{"formula": "Hf2Si2O5N2 glass", "case": "reaction Si-O + H2 → Si-H + H-O of one molecule with one Si-O bond, at one 1.63 Å bond picked for a low product, with the attacked Si bonded to 1 O and 3 N, and the leaving O to 1 Si and 2 Hf at angles of 123° and 126° to the bond", "xc": "rev-vdW-DF2 on r²SCAN+rVV10 geometries", "remark": "barely checked against measurements; a learned potential made the glass; probably about 0.2 eV too low, to judge by coupled cluster on molecules; the search is unsure in glasses with a metal; the highest of 2 saddles; a higher saddle may lie on the way", "transition-state energy (relative to the free gas and the empty glass) [eV]": 3.40, "activation barrier (from the molecule's lowest state beside the bond) [eV]": 3.56}
{"formula": "CHOH adsorbed on Ir(211) precovered with 1.6 hfac per nm²", "case": "1.82 nm² cell, hfac: hexafluoroacetylacetonate", "xc": "rev-vdW-DF2", "shortest bond from adsorbate C to surface Ir [Å]": 2.09, "C-H bond length within the adsorbate [Å]": 1.10, "C-O bond length within the adsorbate [Å]": 1.35, "O-H bond length within the adsorbate [Å]": 0.98}
{"formula": "amorphous In-Zn mixed oxide with a molar In-to-Zn ratio of 1:3", "case": "interstitial H (charge 0; as H on metal; nearest metals Zn at 1.7 Å, Zn at 2.1 Å, Zn at 2.8 Å, Zn at 3.0 Å and Zn at 3.1 Å)", "xc": "HSE06 hybrid DFT", "remark": "not checked against measurements; a learned potential made the glass; the structure isn't a minimum in HSE06", "energy relative to the mean of the two neighbouring charge states (positive if this form is never stable, counting only the hydride at -1) [eV]": 1.91}
{"formula": "the aqueous cleavage of the Si-Si bond of Si(OH)3-SiH2PH2 (a cluster model of phosphorus-doped silicon) by HF2⁻", "case": "3 further explicit waters, etchant at 1 mol/L, associative path", "xc": "ωB97M-V/SMD//B3LYP-D4", "remark": "this method missed its lab check", "Gibbs energy of the reactant complex relative to the separated reactants (25 °C) [kJ/mol]": 9.3, "Gibbs energy of the first transition state relative to the separated reactants (Si-F forms and H transfer, 25 °C) [kJ/mol]": 45.8, "Gibbs energy of the first intermediate relative to the separated reactants (adduct, 25 °C) [kJ/mol]": 34.2, "Gibbs energy of the second transition state relative to the separated reactants (Si-Si breaks, 25 °C) [kJ/mol]": 53.3, "Gibbs energy of the second intermediate relative to the separated reactants (with the bond broken and a new group on the center, 25 °C) [kJ/mol]": 30.7, "Gibbs energy of the product complex relative to the separated reactants (25 °C) [kJ/mol]": -110.8}
{"formula": "β-silicon nitride", "sg": "P63/m, no. 176", "case": "H–H defect pair (H(i)–H(i)), net spin 1 μB at charge -1 and 0 μB at charge -2, in a metastable form at charge -2", "xc": "r2SCAN meta-GGA", "remark": "one charge is never the lowest (negative U); the pair isn't bound at some charges; such values missed their lab check", "relaxation energy (charge -1, from the geometry of charge -2) [eV]": 2.01, "Huang Rhys factor (charge -1, from the geometry of charge -2)": 41, "effective phonon energy (charge -1, along the -1/-2 configuration coordinate) [meV]": 45, "effective phonon energy (charge -2, along the -1/-2 configuration coordinate) [meV]": 52, "emission width at 0 K (hole capture at charge -2) [eV]": 0.80}
{"formula": "amorphous Ga-Zn oxide (Ga:Zn = 5:1)", "case": "Ga atom (with a share of the trapped electrons; neighbours O at 1.86, 1.91 and 1.93 Å; nearest metal Ga at 2.54 Å; 3.04 Å from the defect) at interstitial H (charge -1; as a hydroxyl; nearest metals Ga at 2.3 Å, Ga at 2.3 Å, Zn at 3.0 Å, Ga at 3.0 Å and Ga at 3.1 Å)", "xc": "r2SCAN meta-GGA", "remark": "such values missed their lab check; a learned potential made the glass; the structure isn't a minimum in HSE06; metals trap two of the electrons", "quadrupole coupling C_Q of ⁷¹Ga [MHz]": -17.9, "field-gradient asymmetry η": 0.42}
{"formula": "dinickel silicide", "sg": "Pnma, no. 62", "case": "substrate-free layer, 1.75 nm thick, parallel to the (001) plane, 30 atomic layers, both faces Ni-terminated and cut 0.64 Å above the next Si layer, 300 K, current along [100]", "xc": "PBEsol on rescaled r²SCAN geometries", "remark": "not checked against measurements", "ballistic conductance per width [G₀/nm]": 10.6, "ballistic conductance per cross-sectional area [×10¹⁵ S/m²]": 0.467, "ratio to the bulk's ballistic conductance per area": 0.681, "ratio to the bulk's conductivity (at the same constant relaxation time)": 0.514}
{"formula": "amorphous Ga-Zn mixed oxide with a molar Ga-to-Zn ratio of 2:1", "case": "O atom (bonded to 3 Ga; 3.90 Å from the defect) at an O vacancy (charge +2; the missing O was bonded to 2 Ga and 1 Zn; nearest metals Zn at 2.6 Å, Zn at 3.0 Å, Ga at 3.1 Å, Ga at 3.2 Å and Ga at 3.6 Å)", "xc": "HSE06 on r²SCAN geometries", "remark": "such values missed their lab check; a learned potential made the glass", "quadrupole coupling C_Q of ¹⁷O [MHz]": 5.67}